formula	symmetry	system	method	result	measured
scheelite-type HfSiO4	-	-	GGA-PBEsol	theoretical density 7.807 g/cc; average nearest-neighbour interatomic distance 1.737 angstrom; length of lattice vector a 4.713 angstrom; lattice parameter c 10.37 angstrom; Hf-site bond length averaged over the 8 nearest neighbours 2.176 angstrom	density = 7.76 g/cm³ (scheelite type), a = 4.719, c = 10.433 Å (scheelite type)
B2 TiRu	Pm-3m	+3% biaxial strain in the (110) plane	GGA-PBEsol	theoretical density 8.459 g/cc; average nearest-neighbour interatomic distance 2.621 angstrom; shortest bond length from Ru to its first coordination sphere 2.621 angstrom; maximum first-shell Ru–neighbour separation r_max 2.717 angstrom; out-of-plane strain ε⊥ for the (110) orientation -2.508 %	-